Compound  Space group  Functional  Rigidity modulus [GPa]  Young's modulus [GPa]
intermetallic Mg3Ir2In2  P6_3/mmc, No. 194  r2SCAN  47  122